Calculated properties

(101)-oriented alpha-cristobalite SiO2 with a surface concentration of 4.9 NH2/nm2, reaction N-H* + ZrCl4 → N-ZrCl3* + HCl (first ligand exchange), in-plane supercell area of 1.63 nm²
functional: r2SCAN+rVV10
remark: the surface is metastable, as it has a lower form
highest occupied level of the slab (after the step, with any gaseous product gone, relative to vacuum): -6.99 eV
lowest unoccupied level of the slab (after the step, with any gaseous product gone, relative to vacuum): -2.62 eV
change in the cell's outward dipole (after the step, with any gaseous product gone, from the surface before the step): -1.42 e Å